[r2SCAN+rVV10] orthorhombic Hf₃Zr₅Au₈In₄ [Amm2]: energy of formation = -0.6 eV/atom
[MACE-MPA-0+D3(BJ) (machine-learned potential)] cubic Mg₆TiO₈ [Fm3̄m]: energy of formation = -3.0 eV/atom
[r2SCAN+rVV10] monoclinic CoC₄N₂H₈O₄ [C2/m], two-dimensional crystal, 1 layer: energy of formation = -0.6 eV/atom
[DFT-HSE06] tetragonal Pd₄Te [P4̄2₁c] (remark: doubtful: it includes the strain energy of another functional's geometry): energy of formation = -0.4 eV/atom
[r2SCAN+SOC] monoclinic Y₆C₂NTe₃ [C2/m] (remark: doubtful: it includes the strain energy of another functional's geometry): energy of formation = -1.3 eV/atom
[r2SCAN+D3(BJ)] hexagonal BaGa₃ [P6₃/mmc] (remark: doubtful: it includes the strain energy of another functional's geometry): energy of formation = -0.4 eV/atom
[DFT-HSE06] Mg2AgGaSe4 [I-42m]: energy of formation = -1.0 eV/atom
[r2SCAN+D3(BJ)] monoclinic Hf₃TiBr₁₀I₂ [Cm]: energy of formation = -1.7 eV/atom
[DFT (LDA)] orthorhombic Ag₃PTe₄ [Pmn2₁] (remark: doubtful: it includes the strain energy of another functional's geometry): energy of formation = 0.1 eV/atom
[LAK] triclinic Au₄In₄Te₃Se₅ [P1] (remark: doubtful: it includes the strain energy of another functional's geometry): energy of formation = -0.5 eV/atom
[DFT-PBEsol] tetragonal RhCo₄Al₅ [P4/mmm]: energy of formation = -0.7 eV/atom
[DFT-PBEsol] rhombohedral NaAlSnPbO₆ [R3]: energy of formation = -1.8 eV/atom